{"compound": "bare W(110) versus amorphous Si3N4 with 4.3 NH2 and 4.3 NH per nm²", "system": "initial uptake of HfCl4 after the inhibitor butanoic acid (100 Pa; a full layer wherever it stays), precursor at 10 Pa", "method": "transition-state theory on rev-vdW-DF2//r²SCAN+rVV10 (no better than guessing on published processes)", "remark": "this method missed its lab check on sticking probabilities; first steps on ideal surfaces, not a film's selectivity; one patch of a glass that a learned potential made; the limits are for a further step that takes 1 s or no time; the slab has a lower form; this approach missed its lab check on selectivity; uptake on Si3N4 is rough; uptake on W(110) is rough", "lower limit of log_10[R_uptake(W(110))/R_uptake(Si3N4)] at 150 °C": 0.4, "lower limit of log_10[R_uptake(W(110))/R_uptake(Si3N4)] at 250 °C": -2.0, "lower limit of log_10[R_uptake(W(110))/R_uptake(Si3N4)] at 350 °C": -3.6, "orders of magnitude by which uptake on W(110) is faster than on Si3N4 at 150 °C, upper limit": 10.6, "orders of magnitude by which uptake on W(110) is faster than on Si3N4 at 250 °C, upper limit": 8.9, "orders of magnitude by which uptake on W(110) is faster than on Si3N4 at 350 °C, upper limit": 7.7}